DFT results

* a-La2O3-SiO2 (molar ratio 33.3:66.7): HSE06 (remark: a learned potential made the glass) calculated electronic gap counting tail states 5.654 eV